Simulation summary

[HSE06-D3(BJ)//r2SCAN+rVV10] SrF₂ (bulk) in Fm-3m, etch reaction SrF2(s) + PMe3(g) → SrF2(PMe3)(g) (remark: only r2SCAN+rVV10 has a lab check's verdict): overall reaction energy per atom removed = 3.79 eV
[rev-vdW-DF2//r2SCAN+rVV10] SnF₄(001), reaction Sn* + 4 F* + 3 Zn(C2H5)2(g) → Sn vacancy + SnF(C2H5)3(g) + 3 ZnF(C2H5)(g) at a top Sn atom (originally bonded to 6 F), A = 1.65 nm² per surface cell (remark: r2SCAN+rVV10 missed its lab check on which materials etch): overall reaction energy per atom removed = 1.44 eV